Compound	Space group	Case	Method	Remark	Result
the aqueous oxidation of the Si-Si bond of Si(OH)3-SiH3 (a cluster model of silicon) by Br2	-	3 further explicit waters, etchant at 1 mol/L, one-step oxidation	r2SCAN-D4/SMD//B3LYP-D4	this method missed its lab check	Gibbs energy of the transition state relative to the separated reactants (2 Si-Br bonds form, Si-Si breaks and Br-Br breaks, 25 °C) 38.3 kJ/mol; Gibbs free energy of the product complex relative to the separated reactants at 25 °C -345.2 kJ mol⁻¹
gas-phase dissociation GeH3(OSiMe3) → GeH3 + OSiMe3	-	-	B2GP-PLYP-D3(BJ)//ωB97X-D3(BJ)	not checked against measurements	D_0 4.55 eV
process e⁻ + YBr₂(NH₂) → YBr₂ + NH₂⁻ (dissociative attachment, gas phase)	-	-	B2GP-PLYP-D3(BJ)//ωB97X-D3(BJ)	not checked against measurements	thermochemical threshold at 0 K 3.60 eV
a-Al₂O₃ with F coverage of 7.2 nm⁻²	-	F atom (bonded to Al of the surface) of intact adsorbed NF3, coverage 0.90 × 10¹⁴ cm⁻²	r2SCAN ΔSCF on r2SCAN+rVV10 geometries	its lab check passed, but had no case like this; one small patch, and a learned potential made the glass; the surface is metastable, as it has a lower form; partly dissociated, with a bond stretched by over 18%; at best metastable, as a reacted form is lower; less sure, as electrons probably drifted into a level that the hole pulls down	F 1s XPS peak position on a binding-energy scale zeroed at the adsorbate-free surface's vacuum level and calibrated with one measured line 692.79 eV
a-HfO₂ (6.7 OH/nm²)	-	reaction HfCl4 → HfCl3* + Cl* at a full inhibitor layer of iodoethane (bound by EtI → C2H5* + I*; 1.7 per nm²), 1.19 nm² of surface per supercell	optB88-vdW//r2SCAN+rVV10	not checked against measurements; one patch of a glass that a learned potential made	E_TS relative to the separated reactants -0.70 eV; transition-state energy relative to the adsorbed state 0.95 eV; shift of the transition-state energy by the inhibitor, inhibited less uninhibited surface, each at its best site 1.30 eV; reaction energy with the products still adsorbed, referenced to the separated reactants -1.18 eV
adsorbed AlH₂ on Ir(111)	-	-	rev-vdW-DF2	a bond is so stretched that an adsorbate may be little more than its pieces	nearest surface Ir distance from adsorbate Al 2.49 Å; nearest surface Ir distance from adsorbate H 1.62 Å; Al-H bond length of the adsorbed species 1.58 Å
RuF* dissociation to Ru* and F* on the Al-terminated RuAl(100) surface	-	-	harmonic transition-state theory on optB88-vdW//rev-vdW-DF2	the same calculation in rev-vdW-DF2 missed its lab check on barriers; an earlier saddle may be higher	log10 k_f(200 °C) in s⁻¹ 13.0; log10 k_f(300 °C) in s⁻¹ 12.9; log10 k_f(400 °C) in s⁻¹ 12.8; log10 of the reverse rate constant in s⁻¹ at 300 °C, per site at unit coverages 5.7
an As dangling bond (backed by three Ga) near the interface of HfO2 on GaAs(110)	-	1.2 Å into the GaAs from interface 2, the lower (110) face of GaAs against HfO2, total charge +1, reaction: As-H + H in a bond of the channel → bare As + H2	HISS	one path at one site in one model; the bonds that change differ from those named; the H2 is bound to the site; a doubtful saddle; no saddle lies above both ends; a lower spin state wasn't relaxed; not checked against measurements	forward reaction barrier 2.26 eV
Cu interstitial in a-SiBCN with 8% H	-	total charge +2, E_F halfway between the band edges, sample mean over cells with the metal at each cell's lowest-energy site	r2SCAN	not checked against measurements; the glass is a bond-switching model; the guest binds to a flaw of the glass in some cells; an electronic state is unsure; the glass settled further in some cells	E_sol vs. bulk Cu 1.68 eV; solution energy relative to a free copper atom -2.22 eV
pseudomorphic Fe/ZrN(100) with a clean substrate surface	-	-	rev-vdW-DF2	the same calculation in r2SCAN+rVV10 missed its lab check on wetting	formation energy per atom of monolayer 1 relative to the unstrained bulk metal (negative = wetting) 1.44 eV; incremental formation energy per atom of layer 2 vs. unstrained bulk metal -0.46 eV; incremental formation energy per atom of layer 3 vs. unstrained bulk metal 0.33 eV; change in surface energy on adding the first monolayer, relative to the bulk metal 2.20 J/m^2; E_b per atom at 1 ML vs. free atoms (positive = bound) 3.59 eV
isolated neutral Li–Mg atom pair	-	ΔE = E_pair − ΣE_atom, lowest electronic state identified	scalar-relativistic MP2	not checked against measurements	two-body interaction energy at 0.05 Å separation 7509.4 eV; two-body interaction energy at 0.07 Å separation 4827.7 eV; two-body interaction energy at 0.1 Å separation 2909.2 eV; two-body interaction energy at 0.125 Å separation 2056.9 eV; two-body interaction energy at 0.15 Å separation 1516.6 eV; two-body interaction energy at 0.2 Å separation 901.1 eV
amorphous In-Ga-Zn oxide (In:Ga:Zn = 1:3:2)	-	O atom (bonded to 2 In and 1 Ga; 3.53 Å from the defect) at interstitial H (charge +1; as a hydroxyl; nearest metals Zn at 2.4 Å, Ga at 2.4 Å, In at 2.7 Å, Zn at 3.1 Å and In at 3.1 Å)	r2SCAN	not checked against measurements; a learned potential made the glass; without the cell's charged background, about 0.2 eV higher per unit of positive charge; with the core hole its sign may differ	O 1s XPS binding energy shift (initial-state approximation) referenced to the mean of all O sites in the defect-free film -0.40 eV; O 1s BE shift (initial state only, same atom, defective minus pristine) 0.04 eV
gaseous MnO3	-	name: manganese trioxide	PBE0-D3(BJ)//ωB97X-D3(BJ)	not checked against measurements; the double hybrid and the other functionals disagree	IP_ad (cation rearranges during geometry optimization) 10.18 eV; vertical detachment energy (VDE) of the anion 3.49 eV
the reaction CH3C(CH2)C(CH3)CH2O* → CH3C(CH2)C(CH3)CHO* + H* on Ru(10-15)	-	-	harmonic transition-state theory on RPBE//rev-vdW-DF2	-	log10 k_f(200 °C) in s⁻¹ 5.7; log10 k_f(300 °C) in s⁻¹ 7.0; log10 k_f(400 °C) in s⁻¹ 8.0; log10 of the reverse rate constant in s⁻¹ at 300 °C, per site at unit coverages -0.4
substitutional Pt at the Ti site 4.2 Å below the Al-terminated γ-TiAl(110) surface	-	Miller indices in the 4-atom cell setting	r2SCAN+rVV10 on rescaled rev-vdW-DF2 geometries	the same calculation in rev-vdW-DF2 missed its lab check on pure metals; the slab may have a lower magnetic state	E_sub (Pt replacing Ti, solid Pt and Ti as references) -0.86 eV
bare Cu(111)	-	reaction Hf(NMe2)4 → C8H23HfN4* + H* (by C-H scission; Hf(NMe2)4 = tetrakis(dimethylamido)hafnium) at a full inhibitor layer of CF3COOH (bound by CF3COOH → C2O2F3* + ½ H2; 6.1 per nm²), 1.48 nm² cell, gas at 10 Pa	transition-state theory on optB88-vdW//r2SCAN+rVV10	not checked against measurements; a higher saddle may lie on the way; a product has no bond to the surface, and might desorb; a surface atom is drawn up, over an unknown barrier; an unconfirmed saddle; the adsorbed precursor is ionized, so this holds only at about one per cell; the inhibitors move aside, over an unknown barrier; with estimated vibrations	log₁₀ of the net reaction rate per surface site (s⁻¹) at 150 °C, side reactions ignored -26.8; log₁₀ of the net reaction rate per surface site (s⁻¹) at 250 °C, side reactions ignored -22.6; log₁₀ of the net reaction rate per surface site (s⁻¹) at 350 °C, side reactions ignored -19.8
B12 Lu1	Fm-3m	r²SCAN geometry	LAK + Boltzmann transport with a constant mean free path	the same calculation in r2SCAN missed its lab check	n_H(295 K) from the magnitude of the mean Hall coefficient 1.34 ×10²² cm⁻³; Hall mobility at 295 K normalized to a 1 nm mean free path 2.53 cm2/V·s
amorphous phase of InGaZnO₄ (3 K/ps quench)	-	In atom (neighbours O at 2.01, 2.03, 2.05 and 2.14 Å; nearest metal Zn at 2.86 Å; 2.47 Å from the defect) at an O vacancy (charge +2; the missing O was bonded to 1 In, 1 Ga and 2 Zn; nearest metals Zn at 2.1 Å, Zn at 2.3 Å, In at 2.5 Å, Zn at 3.0 Å and Ga at 3.1 Å)	HSE06 ΔSCF on r2SCAN geometries	not checked against measurements; a learned potential made the glass; includes a lasting rearrangement of the glass; without the cell's charged background, about 0.2 eV higher per unit of positive charge	XPS chemical shift ΔE_b of the In 3d level relative to its mean in the defect-free film 0.39 eV
gaseous SnMe3(dmae)	-	name: (2-dimethylaminoethoxo)trimethyltin	ωB97X-D3(BJ)	-	tin–carbon distance (centre to ligand) 2.129 Å; r(Sn-O) 1.987 Å; r(Sn-N) 3.044 Å; minimum bond angle θ(C–Sn–C) 108 °; widest angle at tin between two Sn–C bonds 117 °; smallest angle between Sn–C and Sn–N bonds at the same Sn atom 78 °
adsorbed atomic F on clean monoclinic ZrO₂(-111)	-	coverage of 0.75 × 10¹⁴ cm⁻²	RPBE-D3//r2SCAN+rVV10	not checked against measurements	E_ads (negative for stable adsorption) -2.74 eV; ΔE_ads relative to ½ F₂(g) -1.76 eV
bare W(110)	-	tris(dimethylamino)silane adsorbed on a full inhibitor layer of (dimethylamino)trimethylsilane (bound by SiMe3(NMe2) → SiC5H14N* + ½ H2; 2.0 per nm²), less one molecule per cell,, 1.48 nm² cell, gas at 10 Pa	transition-state theory on r2SCAN+rVV10	not checked against measurements; with estimated vibrations	log10 of the fractional coverage of physisorbed or chemisorbed intact molecules in equilibrium with the gas at 250 °C, not counting reactions -3.9
process e⁻ + CF₃CF₂CHF₂ → CHF₂CF₂ + CF₃⁻ (dissociative attachment, gas phase)	-	parent molecule: 1,1,1,2,2,3,3-heptafluoropropane	ωB97M-V//ωB97X-D3(BJ)	not checked against measurements	thermochemical threshold at 0 K 2.22 eV
Co1 Te2	P-3m1	r²SCAN geometry	HSE06 + Boltzmann transport with a constant mean free path	the same calculation in r2SCAN missed its lab check; without dispersion, so weakly bound layers or chains may lie too far apart; so anisotropic that a polycrystal's value can lie far from the mean	ordinary Hall coefficient R_0 at 295 K in a weak field parallel to a (negative for electron-like carriers) 2.93 ×10⁻¹⁰ m³/C; ordinary part of the weak-field Hall coefficient at 295 K for H//c (R_H < 0 if electron-like) 4.33 ×10⁻¹⁰ m³/C; ordinary R_H at 295 K (low-field limit, directional average, negative if electron-like) 3.40 ×10⁻¹⁰ m³/C
periodically repeated stack of (001)-oriented TiO₂ and SiO₂ layers on a common anatase lattice	-	period of 1 + 1 cation planes, relaxed to zero stress, I-4m2 symmetry, axes a ≤ b referred to the ideal anatase cell	LDA	the same calculation in PBEsol on the r2SCAN+rVV10 structure missed its lab check	optical dielectric constant along the a axis 4.91; ε^∞_bb 4.91; high-frequency dielectric constant along c 5.17